crystal, symmetry, functional, D_calc [g/cm3], average nearest-neighbor distance ⟨dNN⟩ [Å], cell length a [Å], unit-cell edge length c [Å], ⟨d⟩ from the V site to its 8 NNs [Å]
Te₄V₃, No. 176, r2SCAN meta-GGA, 6.697, 2.663, 10.33, 3.562, 2.772